r²SCAN predicts that an O atom (bonded to 1 In, 2 Ga and 1 Zn; 3.82 Å from the defect) at interstitial H (charge -1; as H on metal; nearest metals Zn at 1.7 Å, Ga at 1.9 Å, In at 3.0 Å, In at 3.3 Å and Zn at 3.4 Å) in InGaZnO4 with an amorphous structure (remark: not checked against measurements; a learned potential made the glass; usually not the lowest form at this charge; without the cell's charged background, about 0.2 eV higher per unit of positive charge; with the core hole its sign may differ) has an initial-state O 1s core-level binding energy shift relative to the O average in the defect-free film of 0.27 eV and a change in the atom's initial-state O 1s binding energy on introducing the defect of -0.04 eV.
r²SCAN gives an O atom (bonded to 1 Ga and 3 Zn; to 1 Ga and 2 Zn without the defect; 2.76 Å from the defect) at an O vacancy holding two H (charge +2; as one H on metal and a hydroxyl; the missing O was bonded to 2 Ga and 1 Zn; nearest metals Ga at 1.8 Å, Zn at 1.9 Å, Ga at 2.0 Å, Ga at 3.2 Å and Ga at 3.4 Å) in amorphous 1:1:4 indium-gallium-zinc oxide (remark: not checked against measurements; a learned potential made the glass; without the cell's charged background, about 0.2 eV higher per unit of positive charge; with the core hole its sign may differ) an initial-state O 1s core-level binding energy shift relative to the O average in the defect-free film of 0.36 eV and a change in the atom's initial-state O 1s binding energy on introducing the defect of 0.62 eV.
r²SCAN gives an O atom (bonded to 2 In and 2 Zn; 2.79 Å from the defect) at an O vacancy holding two H (charge +2; as one H on metal and a hydroxyl; the missing O was bonded to 2 In and 2 Zn; nearest metals In at 2.0 Å, Zn at 2.1 Å, In at 2.7 Å, Zn at 3.3 Å and Zn at 3.4 Å) in a-InZnO (In:Zn = 2:1) (remark: not checked against measurements; a learned potential made the glass; without the cell's charged background, about 0.2 eV higher per unit of positive charge; with the core hole its sign may differ) an initial-state O 1s core-level binding energy shift relative to the O average in the defect-free film of 0.00 eV and a change in the atom's initial-state O 1s binding energy on introducing the defect of -0.13 eV.
r²SCAN gives an O atom (bonded to 1 Ga and 3 Zn; 3.24 Å from the defect) at an O vacancy (charge +2; the missing O was bonded to 1 In and 3 Zn; nearest metals Zn at 2.2 Å, In at 2.4 Å, Zn at 2.8 Å, Ga at 3.0 Å and Zn at 3.0 Å) in amorphous 1:3:6 indium-gallium-zinc oxide (remark: not checked against measurements; a learned potential made the glass; without the cell's charged background, about 0.2 eV higher per unit of positive charge; with the core hole its sign may differ) an initial-state O 1s core-level binding energy shift relative to the O average in the defect-free film of 0.86 eV and a change in the atom's initial-state O 1s binding energy on introducing the defect of 0.30 eV.
r²SCAN predicts that an O atom (bonded to 3 In and 1 Zn; 3.10 Å from the defect) at interstitial H (charge -1; as H on metal; nearest metals Zn at 1.6 Å, In at 1.8 Å, In at 3.2 Å, In at 3.4 Å and Ga at 3.5 Å) in amorphous 2:1:1 indium-gallium-zinc oxide (remark: not checked against measurements; a learned potential made the glass; usually not the lowest form at this charge; includes a lasting rearrangement of the glass; without the cell's charged background, about 0.2 eV higher per unit of positive charge; with the core hole its sign may differ) has an initial-state O 1s core-level binding energy shift relative to the O average in the defect-free film of 0.22 eV and a change in the atom's initial-state O 1s binding energy on introducing the defect of 0.00 eV.
r²SCAN predicts that an O atom (bonded to 3 In; 3.11 Å from the defect) at an O vacancy holding two H (charge 0; as two H on metals; the missing O was bonded to 4 In and 1 Zn; nearest metals Zn at 1.7 Å, In at 2.4 Å, In at 2.6 Å, In at 2.7 Å and In at 2.7 Å) in a-InZnO (In:Zn = 5:1) (remark: not checked against measurements; a learned potential made the glass; with the core hole its sign may differ) has an initial-state O 1s core-level binding energy shift relative to the O average in the defect-free film of -0.07 eV and a change in the atom's initial-state O 1s binding energy on introducing the defect of 0.00 eV.
r²SCAN predicts that an O atom (bonded to 2 In and 2 Zn; 2.79 Å from the defect) at interstitial H (charge +1; as a hydroxyl; nearest metals Zn at 2.5 Å, Zn at 2.6 Å, In at 2.8 Å, Zn at 2.9 Å and Zn at 3.0 Å) in amorphous In-Ga-Zn oxide (In:Ga:Zn = 2:1:2) (remark: not checked against measurements; a learned potential made the glass; without the cell's charged background, about 0.2 eV higher per unit of positive charge; with the core hole its sign may differ) has an initial-state O 1s core-level binding energy shift relative to the O average in the defect-free film of 0.35 eV and a change in the atom's initial-state O 1s binding energy on introducing the defect of 0.05 eV.
r²SCAN predicts that an O atom (bonded to 4 In; 2.53 Å from the defect) at interstitial H (charge -1; as H on metal; nearest metals In at 1.9 Å, In at 2.0 Å, In at 2.2 Å, Zn at 2.9 Å and In at 3.5 Å) in amorphous 5:1:6 indium-gallium-zinc oxide (remark: not checked against measurements; a learned potential made the glass; usually not the lowest form at this charge; includes a lasting rearrangement of the glass; without the cell's charged background, about 0.2 eV higher per unit of positive charge; with the core hole its sign may differ) has an initial-state O 1s core-level binding energy shift relative to the O average in the defect-free film of 0.03 eV and a change in the atom's initial-state O 1s binding energy on introducing the defect of 0.02 eV.
r²SCAN gives an O atom (bonded to 2 In and 1 Ga; 3.46 Å from the defect) at interstitial H (charge -1; as H on metal; nearest metals Ga at 1.6 Å, In at 1.8 Å, Ga at 3.3 Å, In at 3.3 Å and In at 3.5 Å) in amorphous In-Ga oxide (In:Ga = 1:1) (remark: not checked against measurements; a learned potential made the glass; usually not the lowest form at this charge; includes a lasting rearrangement of the glass; without the cell's charged background, about 0.2 eV higher per unit of positive charge; with the core hole its sign may differ) an initial-state O 1s core-level binding energy shift relative to the O average in the defect-free film of -0.53 eV and a change in the atom's initial-state O 1s binding energy on introducing the defect of -0.15 eV.
r²SCAN predicts that an O atom (bonded to 2 Ga and 2 Zn; 3.57 Å from the defect) at interstitial H (charge +1; as a hydroxyl; nearest metals Zn at 2.3 Å, Zn at 2.6 Å, Zn at 2.6 Å, In at 2.7 Å and In at 2.8 Å) in amorphous 1:1:2 indium-gallium-zinc oxide (remark: not checked against measurements; a learned potential made the glass; without the cell's charged background, about 0.2 eV higher per unit of positive charge; with the core hole its sign may differ) has an initial-state O 1s core-level binding energy shift relative to the O average in the defect-free film of 0.24 eV and a change in the atom's initial-state O 1s binding energy on introducing the defect of -0.06 eV.
r²SCAN predicts that an O atom (bonded to 3 In and 1 Ga; 3.63 Å from the defect) at interstitial H (charge +1; as a hydroxyl; nearest metals Ga at 2.4 Å, Ga at 2.5 Å, In at 2.6 Å, In at 2.9 Å and In at 3.1 Å) in a-InGaO (In:Ga = 1:2) (remark: not checked against measurements; a learned potential made the glass; without the cell's charged background, about 0.2 eV higher per unit of positive charge; with the core hole its sign may differ) has an initial-state O 1s core-level binding energy shift relative to the O average in the defect-free film of 0.34 eV and a change in the atom's initial-state O 1s binding energy on introducing the defect of 0.10 eV.
r²SCAN predicts that an O atom (bonded to 1 In and 2 Ga; 3.27 Å from the defect) at an O vacancy (charge 0; the missing O was bonded to 1 In, 1 Ga and 1 Zn; nearest metals Ga at 1.5 Å, Zn at 1.6 Å, In at 2.1 Å, In at 3.2 Å and In at 3.4 Å) in amorphous 4:2:3 indium-gallium-zinc oxide (remark: not checked against measurements; a learned potential made the glass; with the core hole its sign may differ) has an initial-state O 1s core-level binding energy shift relative to the O average in the defect-free film of -0.10 eV and a change in the atom's initial-state O 1s binding energy on introducing the defect of -0.20 eV.
r²SCAN predicts that an O atom (neighbours Zn at 1.96 Å (which has 4 O), In at 2.07 Å (5 O), In at 2.12 Å (5 O); 2.57 Å from the defect) at interstitial H (charge -1; as H on metal; nearest metals Zn at 1.7 Å, In at 1.8 Å, Zn at 2.7 Å, Zn at 2.8 Å and Zn at 2.8 Å) in a-InZnO (In:Zn = 1:1) (remark: not checked against measurements; a learned potential made the glass; usually not the lowest form at this charge; without the cell's charged background, about 0.2 eV higher per unit of positive charge; with the core hole its sign may differ) has an initial-state O 1s core-level binding energy shift relative to the O average in the defect-free film of -0.15 eV and a change in the atom's initial-state O 1s binding energy on introducing the defect of -0.59 eV.
r²SCAN predicts that an O atom (bonded to 3 In; 3.57 Å from the defect) at interstitial H (charge +1; as a hydroxyl; nearest metals In at 2.5 Å, In at 2.5 Å, In at 2.6 Å, In at 2.7 Å and In at 2.8 Å) in In2O3 with an amorphous structure (remark: not checked against measurements; a learned potential made the glass; without the cell's charged background, about 0.2 eV higher per unit of positive charge; with the core hole its sign may differ) has an initial-state O 1s core-level binding energy shift relative to the O average in the defect-free film of -0.43 eV and a change in the atom's initial-state O 1s binding energy on introducing the defect of 0.15 eV.
r²SCAN gives an O atom (bonded to 1 Ga and 2 Zn; 2.84 Å from the defect) at an O vacancy (charge +2; the missing O was bonded to 1 In, 1 Ga and 2 Zn; nearest metals Zn at 2.1 Å, Zn at 2.2 Å, In at 2.4 Å, Ga at 2.5 Å and In at 3.0 Å) in amorphous 2:1:3 indium-gallium-zinc oxide (remark: not checked against measurements; a learned potential made the glass; without the cell's charged background, about 0.2 eV higher per unit of positive charge; with the core hole its sign may differ) an initial-state O 1s core-level binding energy shift relative to the O average in the defect-free film of 0.70 eV and a change in the atom's initial-state O 1s binding energy on introducing the defect of 0.33 eV.
r²SCAN gives an O atom (bonded to 3 In and 1 Zn; 3.42 Å from the defect) at an O vacancy holding two H (charge 0; as two H on metals; the missing O was bonded to 2 In and 2 Zn; nearest metals Zn at 1.9 Å, In at 2.2 Å, Zn at 2.5 Å, In at 2.5 Å and Zn at 3.0 Å) in amorphous In-Ga-Zn oxide (In:Ga:Zn = 3:1:1) (remark: not checked against measurements; a learned potential made the glass; with the core hole its sign may differ) an initial-state O 1s core-level binding energy shift relative to the O average in the defect-free film of 0.20 eV and a change in the atom's initial-state O 1s binding energy on introducing the defect of 0.29 eV.
r²SCAN gives an O atom (bonded to 4 Zn; 3.29 Å from the defect) at interstitial H (charge -1; as a hydroxyl; nearest metals In at 2.3 Å, Zn at 2.4 Å, Zn at 2.5 Å, Zn at 2.5 Å and Zn at 2.6 Å) in a-InZnO (In:Zn = 1:5) (remark: not checked against measurements; a learned potential made the glass; metals trap two of the electrons, and in HSE06 such forms are almost never as stable as charge +1; without the cell's charged background, about 0.2 eV higher per unit of positive charge; with the core hole its sign may differ) an initial-state O 1s core-level binding energy shift relative to the O average in the defect-free film of -0.02 eV and a change in the atom's initial-state O 1s binding energy on introducing the defect of -0.14 eV.